{"formula": "CoNiGeSi", "sg": "Pmm2", "xc": "PET-OMat-S (machine-learned potential)", "remark": "doubtful: it relaxed to a cell whose proportions differ from the given one's by over 8%; without LO-TO splitting", "highest zone-center phonon [cm⁻¹]": 341}
{"formula": "HfSn3S8", "sg": "P2/m", "xc": "HSE06@PBE", "calculated band gap [eV]": 0.94}
{"formula": "InS", "case": "sheet, -0.8% uniaxial strain in its plane, at right angles to a shortest lattice vector", "xc": "r2SCAN+D4", "electron affinity [eV]": 4.46}
{"formula": "Ba2LaSbO6", "sg": "R-3", "case": "(0001) biaxial strain, ε = -1%", "xc": "DFT (PBE)", "strain normal to the (0001) plane [%]": 1.070}
{"formula": "ordered Ta0.4Nb0.6N", "sg": "P-6m2", "xc": "DFT (PBE)", "lattice constant a [Å]": 2.957, "lattice constant c [Å]": 14.45, "density [g/cm³]": 10.79, "mean distance to the nearest neighbour [Å]": 2.233, "shortest distance from Nb to its first shell of neighbours [Å]": 2.235, "longest distance from Nb to its first shell of neighbours [Å]": 2.244}
{"formula": "HfZr3CN3", "sg": "R3m", "case": "(0001) biaxial strain, ε = +2.4%", "xc": "DFT (r2SCAN)", "density of states within about 0.2 eV of the Fermi level [states/eV per atom]": 0.308, "energy relative to the unstrained cell [meV/atom]": 21.47, "mean in-plane stress, positive in tension [GPa]": 11.47}
{"formula": "TiTaAlC", "sg": "P-3m1", "case": "(0001) biaxial strain, ε = +3%", "xc": "rev-vdW-DF2", "density of states within about 0.2 eV of the Fermi level [states/eV per atom]": 0.311}
{"formula": "HfGeO4", "sg": "I41md", "xc": "DFT (PBEsol)", "electron effective mass [electron masses]": 0.32}
{"formula": "Zn6S2SeTe3", "sg": "Cm", "xc": "DFT-LDA", "density [g/cm³]": 5.488, "mean distance to the nearest neighbour [Å]": 2.401, "lattice constant a [Å]": 14.98, "lattice constant b [Å]": 4.029, "lattice constant c [Å]": 9.570, "β of the conventional cell [°]": 105.9}
{"formula": "Ru2Rh", "sg": "Cmcm", "case": "-2.4% axial strain along [100] at fixed cross-section", "xc": "DFT (r2SCAN)", "calculated band gap [eV]": 0.00}
{"formula": "AuGaSTe", "sg": "Fmmm", "xc": "DFT (PBEsol)", "formation energy [eV per atom]": 0.06}
{"formula": "Mo4SSeTe6", "sg": "Pm", "case": "uniaxially strained by -1% along [010]", "xc": "HSE06@PBE", "calculated smallest direct gap [eV]": 1.182}
{"formula": "MoWO5", "sg": "I4mm", "case": "10 GPa", "xc": "rev-vdW-DF2", "volume [Å³ per atom]": 16.2}
{"formula": "SnSSe", "sg": "P63mc", "case": "(0001) biaxial strain, ε = -1.5%", "xc": "PBE0@PBE", "calculated smallest direct gap [eV]": 2.297}
{"formula": "AgCoAsCl", "sg": "R3m", "xc": "DFT (PBE)", "hole mass (harmonic mean over directions) [m_e]": 4.283}
{"formula": "YScAlN3", "sg": "P3m1", "case": "uniaxially strained by -0.8% along [1-100]", "xc": "DFT (PBE)", "remark": "doubtful", "electron effective mass [electron masses]": 0.29}
{"formula": "Zn2NCl", "sg": "P3m1", "xc": "PET-OMat-S (machine-learned potential)", "volume [Å³ per atom]": 18.0}
{"formula": "CuAgInSn", "sg": "P3m1", "xc": "DFT (PBEsol)", "lattice constant a [Å]": 4.270, "lattice constant c [Å]": 5.254, "density [g/cm³]": 8.106, "mean distance to the nearest neighbour [Å]": 2.609, "shortest distance from Cu to its first shell of neighbours [Å]": 2.581, "longest distance from Cu to its first shell of neighbours [Å]": 2.682}
{"formula": "Pb6S5Se", "sg": "P-3m1", "case": "+4.5% biaxial strain in the (0001) plane, other dimensions held", "xc": "DFT-LDA", "electron effective mass [electron masses]": 0.16}
{"formula": "W2MoSi6", "sg": "C222", "case": "(001) biaxial strain, ε = -0.5%", "xc": "DFT (PBEsol)", "volume [Å³ per atom]": 13.2}
{"formula": "ordered Cd0.5Hg0.5Se", "sg": "P-4m2", "case": "(001)-plane biaxial strain: +1%, cell clamped out of plane", "xc": "DFT (PBEsol)", "remark": "without LO-TO splitting", "highest zone-center phonon [cm⁻¹]": 174}
{"formula": "ordered Cd0.5Zn0.5Te", "sg": "R3m", "case": "(0001) biaxial strain, ε = -2%", "xc": "DFT (PBE)", "strain normal to the (0001) plane [%]": 1.369}
{"formula": "Co4GeSi", "sg": "P-6m2", "xc": "PET-OMat-S (machine-learned potential)", "formation energy [eV per atom]": -0.22}
{"formula": "RuRh", "sg": "R-3m", "case": "(11-20) biaxial strain, ε = -1.5%", "xc": "DFT (PBEsol)", "remark": "doubtful: the average over energy may be far from the value at the Fermi level itself, and can even change the other way", "density of states within about 0.2 eV of the Fermi level [states/eV per atom]": 1.012}
{"formula": "La4N2O3", "sg": "P-6m2", "xc": "DFT (PBE)", "volume [Å³ per atom]": 18.3}
{"formula": "Ti5C2N3", "sg": "C2/m", "case": "+1% biaxial strain in the (001) plane", "xc": "DFT (PBE)", "density of states within about 0.2 eV of the Fermi level [states/eV per atom]": 0.358, "energy relative to the unstrained cell [meV/atom]": 3.707, "mean in-plane stress, positive in tension [GPa]": 5.850}
{"formula": "Cs2RbBiF6", "sg": "Fm-3m", "case": "+1.6% biaxial strain in the (001) plane", "xc": "DFT (r2SCAN)", "energy relative to the unstrained cell [meV/atom]": 2.023, "mean in-plane stress, positive in tension [GPa]": 1.125}
{"formula": "Rb4Co7Ge2", "sg": "R-3m", "xc": "DFT (PBE)", "volume [Å³ per atom]": 24.8}
{"formula": "NiO", "case": "freestanding sheet", "xc": "RPBE", "work function [eV]": 4.43}
{"formula": "bcc Sb", "xc": "DFT (PBE)", "density of states within about 0.2 eV of the Fermi level [states/eV per atom]": 0.628, "mean Fermi velocity [10⁵ m/s]": 14.11}
{"formula": "In2Al4N5Sb", "sg": "P3m1", "case": "-2% biaxial strain in the (0001) plane", "xc": "DFT-LDA", "calculated band gap [eV]": 0.00}
{"formula": "Cs2Se", "sg": "P63/mmc", "xc": "rVV10", "remark": "doubtful", "hole mass (harmonic mean over directions) [m_e]": 0.849}